Computed values

Within hybrid DFT (HSE06), Pb3ZnSTe3 [R3m] is found to have a C13 of 19.73 GPa, a C33 of 56.55 GPa, a C44 of 0.59 GPa and a Voigt-Reuss-Hill Poisson ratio ν_VRH of 0.431.

AgZn2GaO4 [Ama2] was studied in DFT (r2SCAN), where its energy relative to the ordered I-42m structure equals 46.38 meV/atom.